4H-silicon carbide (space group P6₃mc, no. 186), Rh in an interstitial position (Rhᵢ), 4H polytype, charge +1, spin 1, about C3v symmetry, nucleus: Si with 4 C at 1.86 to 1.95 Å and 1 Rh at 2.57 Å, 2.57 Å from the atom with the most spin, mean of 3 alike by DD-PBE0 on HSE06 geometries (remark: the ground state is unsure) => spin density integrated over the atom's Voronoi cell 0.010 electrons
ferroelectric orthorhombic hafnia, In-for-Hf substitution (InHf), charge 0, spin 1/2, about C1 symmetry, nucleus: Hf with 7 O at 2.04 to 2.22 Å, 2.04 Å from the atom with the most spin by PBEsol on HSE06 geometries (remark: a lower, rearranged state exists; the electron may be partly the host's own) => spin density integrated over the atom's Voronoi cell -0.011 electrons
3C-gallium(III) phosphide, Zn–vacancy defect pair (ZnGa–VP), charge +1, spin 1/2, about C3v symmetry, nucleus: P with 4 Ga at 2.36 Å, 5.79 Å from the atom with the most spin, mean of 6 alike by r2SCAN on HSE06 geometries (remark: this charge is never the stable one) => spin density integrated over the atom's Voronoi cell 0.005 electrons
rutile stannic oxide, In–H defect pair (In(Sn)–Hᵢ), charge +1, spin 1/2, about C1 symmetry, nucleus: Sn with 6 O at 2.05 to 2.08 Å, 4.8 Å from the atom with the most spin by PBEsol on HSE06 geometries => spin density integrated over the atom's Voronoi cell -0.001 electrons